With DFT-r2SCAN, we obtain for NaLi3Zn2Ge2Se8 (space group P1) (remark: doubtful: the cell and its end members may not have kept one structure) a mixing enthalpy with respect to Pc Li2ZnGeSe4 and Pc Na2ZnGeSe4 of 4.457 meV per atom.